Calculated properties

## Zn3GeO4 [#160]
rVV10 results
mean atomic volume: 12.9 Å³ per atom